Computed values

PET-MAD, by classical dynamics predicts that tetragonal KAgF$_2$ (space group I4$_1$/amd) (element: K, temperature: 600, vacancies: 2) (remark: an upper limit) has a log₁₀ D$_{tr}$ of K (or upper bound) at 600 K for a vacancy fraction of 2% on its sublattice (universal-potential MD) of -6.82 cm²/s and a log σ$_{ion}$ (or upper bound) for K from uMLIP MD at T = 600 K and 2% K-site vacancy concentration of -2.19 S/cm.